DFT results

hybrid DFT (HSE06) gives Hf on Si's site next to interstitial Cu in α-quartz SiO2 (space group P3221) (charge +2, spin 1/2, about C1 symmetry, nucleus: Cu with 4 O at 1.89 to 2.24 Å, part of the defect and with the most spin) (remark: transition-metal guests' couplings missed their lab check; the orbital term is left out, and may be large) a ⁶³Cu anisotropic hyperfine constant b (A∥ = a + 2b) of 273 MHz.

r²SCAN on HSE06 geometries predicts that N on O's site next to interstitial Cu in alpha-Al2O3 (space group R-3c) (charge +2, spin 1, about C1 symmetry, nucleus: Cu with 5 O at 1.93 to 2.01 Å, 1 N at 1.94 Å and 2 Al at 2.26 to 2.28 Å, part of the defect and with the most spin) (remark: transition-metal guests' couplings missed their lab check; the orbital term is left out, and may be large) has a ⁶³Cu anisotropic hyperfine constant b (A∥ = a + 2b) of -31.0 MHz.